Task: estimate the RPBE result for a 2-atom Mg cluster on bare ZrN(100) (lowest form found, unreacted with the surface) (remark: the same calculation in r2SCAN+rVV10 missed its lab check).
Answer: cluster binding energy per atom vs. separated adatoms on the surface (positive = bound) 0.21 eV, E_detach (one atom to an isolated adatom) 0.41 eV, E/atom above the bulk metal 0.52 eV and energy released per atom on forming the adsorbed cluster from free gas-phase atoms (positive if exothermic) 0.81 eV

Q: What does r²SCAN+rVV10 give for Bi ad-cluster of 3 atoms on Co(0001) (lowest-energy isomer identified, without surface reaction) (remark: this method missed its lab check; a larger cell may hold a lower, longer shape)?
A: The cluster binding energy per atom vs. separated adatoms on the surface (positive = bound) is 0.06 eV and the E_detach (one atom to an isolated adatom) is 0.11 eV.

Task: estimate the r²SCAN+rVV10 result for Mg_6 on bare Ge(100)-p(2×2) with tilted (buckled) dimers (lowest-energy isomer identified, without surface reaction) (remark: this method missed its lab check; an atom lies within the surface; a larger cell may hold a lower, longer shape; rests on an intact structure that is metastable against reacting with the surface; the flat form isn't level).
Answer: cluster binding energy per atom vs. separated adatoms on the surface (positive = bound) 0.13 eV, E/atom above the bulk metal -0.24 eV, energy released per atom on forming the adsorbed cluster from free gas-phase atoms (positive if exothermic) 2.06 eV, energy required to break up into separate 4- and 2-atom clusters on the surface 0.18 eV and energy required to break up into separate 3- and 3-atom clusters on the surface 0.25 eV

Q: What does rev-vdW-DF2 give for a 2-atom Bi nanocluster on the CH3-capped Si(111) surface, one CH3 per top Si atom (lowest-energy isomer identified, without surface reaction) (remark: the same calculation in r2SCAN+rVV10 missed its lab check)?
A: The cluster binding energy per atom vs. separated adatoms on the surface (positive = bound) is 1.44 eV, the E_detach (one atom to an isolated adatom) is 2.88 eV and the energy released per atom on forming the adsorbed cluster from free gas-phase atoms (positive if exothermic) is 1.60 eV.

Q: What does PBEsol give for a cluster of 2 Zn atoms on the bare RuO2(110) surface (lowest-energy isomer identified, without surface reaction) (remark: the same calculation in r2SCAN+rVV10 missed its lab check; the slab's magnetism may be an artefact)?
A: The cluster binding energy per atom vs. separated adatoms on the surface (positive = bound) is 0.59 eV, the E_detach (one atom to an isolated adatom) is 1.17 eV, the E/atom above the bulk metal is -0.20 eV and the energy released per atom on forming the adsorbed cluster from free gas-phase atoms (positive if exothermic) is 1.79 eV.

Task: estimate the r²SCAN+rVV10 result for a cluster of 4 Mn atoms on the bare TaC(100) surface (lowest-energy isomer identified, without surface reaction) (remark: this method missed its lab check).
Answer: cluster binding energy per atom vs. separated adatoms on the surface (positive = bound) 0.77 eV, E_detach (one atom to an isolated adatom) 1.30 eV, energy released per atom on forming the adsorbed cluster from free gas-phase atoms (positive if exothermic) 2.95 eV and energy required to break up into separate 2- and 2-atom clusters on the surface 1.29 eV

Task: estimate the rev-vdW-DF2 result for a cluster of 4 cobalt atoms on the bare La2O3(0001) surface, hexagonal polymorph (lowest-energy isomer identified, without surface reaction) (remark: the same calculation in r2SCAN+rVV10 missed its lab check).
Answer: cluster binding energy per atom vs. separated adatoms on the surface (positive = bound) 1.80 eV, E_detach (one atom to an isolated adatom) 2.36 eV, E/atom above the bulk metal 1.87 eV, energy released per atom on forming the adsorbed cluster from free gas-phase atoms (positive if exothermic) 3.30 eV and energy required to break up into separate 2- and 2-atom clusters on the surface 2.75 eV